Formula	Symmetry	System	Functional	Remark	Result
O vacancy near the interface of HfO2/SiO2 on Si(110)	-	0.1 Å into the amorphous HfO2 from interface 2, the first interface of SiO2 with HfO2, total charge +1, reaction: H in the O vacancy → the vacancy + H on a nearby anion	HSE06 + transition-state theory with a kT/h prefactor	one path at one site in one model; an end point may not be fully relaxed; not checked against measurements	base-10 logarithm of the zero-point-corrected forward rate in s⁻¹ at 125 °C -30.6; base-10 logarithm of the zero-point-corrected forward rate in s⁻¹ at 400 °C -12.6; base-10 logarithm of the reverse rate constant (s⁻¹) including zero-point energy at 125 °C 0.2; base-10 logarithm of the reverse rate constant (s⁻¹) including zero-point energy at 400 °C 5.6
Al3Hf	I4/mmm	free-standing 0.81 nm thick (101) film, D022 structure, 9 atomic layers, both faces Al-terminated and cut 0.90 Å above the next Al layer, 300 K, current along [1-1-1]	RPBE on rescaled r²SCAN geometries	not checked against measurements; partly reconstructed from the ideal cut	ballistic conductance divided by width (Gb/W) 2.93 G₀/nm; ballistic electrical conductance divided by cross-section area 0.278 ×10¹⁵ S/m²; area-normalized ballistic conductance relative to bulk 0.587; electrical conductivity normalized to the bulk value for the same constant relaxation time 0.463
substitutionally doped 2H-MoSe2 (P63/mmc, O on Se, site fraction 6.25%, N_O = 2.0×10²¹ cm⁻³)	-	ordered uncharged dopants in a bulk layered crystal, r2SCAN+rVV10-optimized lattice of the undoped material, spin-orbit effects ignored	HSE06 on r²SCAN+rVV10 geometries	not checked against measurements	impurity scattering potential for electrons (rms matrix element times cell volume) at q = 1.10 Å⁻¹ and 0.03 eV from the conduction band edge 30 eV Å³
reaction of HCl with Zr(OH)F2–OZr(OH)3 (model compound for ZrO2) that cleaves the Zr–O linkage in aqueous solution	-	3 more waters included explicitly, 1 mol dm⁻³ etchant with its components already associated, metal first takes up the new ligand	ωB97M-V/SMD//B3LYP-D4	this method missed its lab check; the change with temperature is unreliable; the metal has fewer neighbors than in many solids, so may react far more easily than its film; the metal may hold too few waters; ωB97M-V's barriers on metals are below measured ones; forms with a further bridge, which can be much lower, were left out	Gibbs energy of activation at 80 °C taken as the largest increase from the reactants or any preceding minimum 52.2 kJ mol⁻¹; log10 of the per-bond transition state theory rate in s⁻¹ at 80 °C with 1 M preformed etchant complex 5.1
amorphous In-Ga-Zn-O (In:Ga:Zn = 1:4:1)	-	In atom (neighbours O at 2.03, 2.13, 2.22, 2.26, 2.41 and 2.41 Å; nearest metal Ga at 3.00 Å), quenched sample no. 4, free of defects	HSE06 ΔSCF on r²SCAN geometries	not checked against measurements; a learned potential made the glass	ΔEB(In 3d) with respect to the pristine-film In average 0.41 eV
reactant complex of the gas-phase abstraction Rh(Me-amd)(CO)2 + CH3 → Rh(CH3NC(CH2)NCH3)(CO)2 + CH4	-	doublet; Me-amd: N,N'-dimethylacetamidinate	ωB97X-D3(BJ)	-	entropy change from the isolated reactants at 298 K and 1 bar -101.1 J/(mol K); Hirshfeld charge of the first reactant fragment 0.00 e; integrated spin density on the atoms of reactant 1 0.04
tetragonal zirconium oxide	-	Hf_Zr	DD-RSH-CAM	this charge state isn't settled	r_min(Hf–O), charge state q = +2 2.00 Å; displacement of Hf from the lattice site in charge state +2 0.29 Å
orthorhombic Al6Re	Cmcm	Al excess of 0.2 at.%	PBEsol + transition-state theory with r²SCAN vibrations	the same calculation in r2SCAN missed its lab check on diffusion in compounds; a lower path may exist; may not be converged with the cell's size	Ea(Df.u., ∥ a, 300 °C) for net transport of whole formula units, non-tracer 4.19 eV; log10 Da of whole formula units (Da in cm²/s, net transport along a, not tracer) at 100 °C -57.9; log10 Da of whole formula units (Da in cm²/s, net transport along a, not tracer) at 300 °C -38.2; log10 Da of whole formula units (Da in cm²/s, net transport along a, not tracer) at 400 °C -32.7
amorphous Ga-Zn oxide (Ga:Zn = 1:1)	-	Zn atom (bonded to 4 O; 3.07 Å from the defect) at an O vacancy (charge 0; the missing O was bonded to 2 Ga and 1 Zn; nearest metals Ga at 1.4 Å, Zn at 1.8 Å, Ga at 2.0 Å, Zn at 3.1 Å and Zn at 3.2 Å)	LAK on r²SCAN geometries	such values missed their lab check; a learned potential made the glass	zinc-67 quadrupolar coupling C_Q 21.5 MHz
chlorinated m-HfO2(-111), Cl areal density 9.2 × 10¹⁴ cm⁻²	-	reaction Hf* + 4 Cl* + 3 iPrOH(g) → Hf vacancy + HfCl(OiPr)3(g) + 3 HCl(g) at a top Hf atom (originally bonded to 4 O and 3 Cl), 1.31 nm² surface cell	ωB97M-V//r²SCAN+rVV10	r2SCAN+rVV10 missed its lab check on which materials etch; includes the strain of a crowded layer; may include a rearrangement of the surface	overall reaction energy per atom removed 2.20 eV
aqueous cleavage of the Ge-H bond of GeH2(GeH3)-H (a cluster model of germanium) by F⁻ with NH4⁺	-	with 3 extra waters treated explicitly, 1 mol L⁻¹ preassembled etchant, direct pathway involving no adduct	ωB97M-V/SMD//B3LYP-D4	this method missed its lab check	complexation free energy at 25 °C (reactant complex minus separated reactants) 28.8 kJ mol⁻¹; activation free energy ΔG‡ for Ge–H scission with Ge–F bond formation and H transfer at 25 °C (referenced to infinitely separated reactants) 146.5 kJ mol⁻¹; ΔG of the product complex vs. separated reactants (25 °C) 44.6 kJ mol⁻¹
reaction CoCp(CO)2* → Co(CO)2* + (Cp)* on Si-terminated CoSi2(111) precovered with 8.1 Cl per nm²	-	surface cell area 1.49 nm²	harmonic transition-state theory on RPBE//rev-vdW-DF2	the surface itself rearranges; a lower path may have been missed; only an estimate, as no saddle converged; may be too fast, as any rise to the separated fragments isn't counted; DFT didn't follow the whole path; the reactant is unbound in this method, so this means little	log10 of the forward rate constant in s⁻¹ at 200 °C -12.0; log10 of the forward rate constant in s⁻¹ at 300 °C -7.5; log10 of the forward rate constant in s⁻¹ at 400 °C -4.4
Ru migration along a Σ3 [1-10](112) symmetric tilt boundary of bcc-Mo	-	-	r2SCAN	this method missed its lab check	migration energy of the Ru–vacancy pair on Mo sites along [1-10] 1.45 eV; migration energy of the Ru–vacancy pair on Mo sites along [11-1] 1.46 eV
WF6 adsorbed on H-terminated Ge(111), with one H on each top Ge atom	-	molecularly adsorbed at 0.80 per nm²	r²SCAN+rVV10	the gap nearly closes, so it's sensitive to the cell and method	min. nonbonded d(W···H), W in adsorbate, H in surface 3.58 Å; largest-magnitude change in W-F bond length on adsorption (signed) 0.011 Å
β-Si3N4(0001) with 6.0 NH2/nm² and 6.0 NH/nm²	-	band of the N-H stretch of hydrogen-bonded NH2 bonded to Si (the lower in wavenumber of 2 such; one mode per cell) at the reacting site before the step N-H* + N-Hf(NH2)3* → (N)2Hf(NH2)2* + NH3 (earlier: HfCl4 binds at N-H and loses Cl as HCl, then NH3 replaces the grafted group's Cl with NH2, releasing HCl (three times)), cell area 1.5 nm²	rev-vdW-DF2	such values missed their lab check in r2SCAN+rVV10	harmonic vibrational wavenumber ν̃ 3114 cm⁻¹
cubic BN (F-43m) with S/(S+N) = 6.25% (5.3×10²¹ cm⁻³)	-	periodic neutral impurities, r2SCAN lattice of the undoped host, spin-orbit coupling neglected	TASK on r²SCAN geometries	not checked against measurements	number of free electrons per dopant atom 1